crystal	space group	system	theory	remark	result
Ag4I3Br	I-42m	-	PBEsol	-	K0 35 GPa
Ga2Ca3O6	I4/mmm	P = 6 GPa	PBEsol	without LO-TO splitting	highest optical phonon frequency at Γ 723 1/cm
CoPdHfSi2	I-4m2	-	r2SCAN	-	bulk resistivity at room temperature 22.6 μΩ·cm
TiHfSi	P-62m	-	PET-OMat-S (machine-learned potential)	-	polycrystalline shear modulus in the Voigt-Reuss-Hill approximation 74.47 GPa; Young's modulus (Voigt–Reuss–Hill average) 189.3 GPa; C11 231.7 GPa; C12 85.12 GPa; C13 104.6 GPa; C33 188.6 GPa
anhydrous copper nitroprusside (CuFeC5N6O)	-	biaxially strained by -1.2% in the (001) plane	r2SCAN+rVV10	-	net spin moment 0.07 Bohr magnetons per atom
VRu4HfN6	P3m1	-	PBEsol	-	average volume per atom 9.8 Å³ per atom
PdSbAs	Pmn21	-	HSE06	-	density of states within about 0.2 eV of the Fermi energy 0.318 states/eV per atom; polycrystalline shear modulus in the Voigt-Reuss-Hill approximation 40.96 GPa; Young's modulus (Voigt–Reuss–Hill average) 109.2 GPa; Poisson's ratio from the Hill-averaged bulk and shear moduli 0.333; aggregate compressional wave velocity VP 4.517 km s⁻¹; vt (polycrystal) 2.262 km s⁻¹
CuBa4LiC2O10	I-42m	+0.75% uniaxial deformation along [100]	optPBE-vdW	-	calculated energy band gap 1.17 eV
WBa2O5	Pnma	+2% uniaxial deformation along [001]	PBEsol	without LO-TO splitting	highest optical phonon frequency at Γ 828 1/cm
Mo2WSTe3Se2	Cm	biaxially strained by -3% in the (001) plane	RS-DDH	-	calculated Eg^dir 1.689 eV
BaAl2SiSe6	P1	+2.4% biaxial strain in the (010) plane	HSE06	-	average volume per atom 27.9 Å³ per atom
Zn2PbSeTe2	Cm	-	HISS	-	calculated Eg^dir 2.542 eV
AlGaNP	Pmc21	-	PBEsol	-	Debye temperature ΘD from the average sound velocity 550.9 K
ZnLiHf	P-6m2	-	r2SCAN	-	calculated energy band gap 0.00 eV
C2H3AgClN	P21/m	at 1.5 GPa	TASK	-	calculated Eg^dir 3.933 eV
Sn4NiPd	P4/mmm	P = 2 GPa	HSE06	-	calculated energy band gap 0.00 eV